1. WS2 grown at 1100 °C (anion share 0.8) with Nb at a doping level of 10^20.6 cm⁻³: VASP (PBEsol with hybrid band edges) decimal logarithm of the hole number density per cubic centimetre 20.60, log10 dopant solubility [cm^-3] 20.50, chemical-potential supersaturation 0.0667 eV
2. NaLi4H5 in I4/m: GGA-PBEsol crystallographic density Dx 1.01 g cm⁻³
3. B2 TiOs in Pm-3m: GGA-PBE net magnetic moment μ 0.0 μB per atom
4. Lu3Y2Pt2In in I4cm, tetragonal, H interstitial: r²SCAN interstitial hydrogen binding energy 1.18 eV, change in cell volume induced by one extra hydrogen atom -1.0 Å³, change in total cell magnetisation on addition of one hydrogen atom -0.95 μ_B
5. Pt5Sn in P-62m, hexagonal: r²SCAN volume per atom 16 Å³ per atom
6. Lu2HgS4 in P-1: r2SCAN+rVV10, harmonic lowest zone-centre optical mode frequency calculated with r2SCAN (negative if imaginary) 44 cm^-1, highest Γ-point phonon frequency without LO-TO splitting (r2SCAN) 374 cm^-1, minimum r2SCAN phonon frequency at cell-doubling zone-boundary points (negative if imaginary) 16 cm^-1, max. imag. phonon freq. (r2SCAN, listed as negative, 0 if none) 0 cm^-1, maximum phonon frequency (r2SCAN) 397 cm^-1, avg. phonon freq. (DFT, r2SCAN) 180 cm^-1
7. strained W–4Re (glide component −1%, normal component +0.5%): VASP (PBE) with frozen cores unstable stacking fault energy 2.06 J/m2, shear elastic constant C′ 158 GPa, Peierls–Nabarro stress 0.866 GPa
8. CaSnN2 in R-3m, rhombohedral: r²SCAN formation enthalpy -0.6 eV atom⁻¹
9. Be ZIF with Cl at position 2 and H at 4 and 5: r2SCAN-D4 elastic modulus under isotropic strain 15.3 GPa
10. Ag2SiSe3 in C2/m, monoclinic: HSE calculated minimum direct band gap 2.03 eV
11. La3Ni4I in P-6m2, hexagonal: r2SCAN+rVV10 (remark: the magnetic order is undecided) largest atomic magnetic moment 0.32 μ_B, magnetic polarization J 0.00 T, unsigned degree of spin polarisation at EF 0.0 %, energetic preference for ferromagnetism over the lowest-lying alternative ordering -2 meV per magnetic atom
12. ZrTi4Te4 in I4/m, tetragonal: r²SCAN volume per atom 22 Å³ per atom